Computed values

Compound & Theory & Remark & Density ρ [g/cm^3] & ⟨CN⟩ & Mean bond distance [angstrom] & Energy of formation [eV per atom] \\
\hline
a-Fe48Co40P12 (at.%) & r2SCAN & a learned potential made the glass & 7.775 & 12.45 & 2.541 & -0.052 \\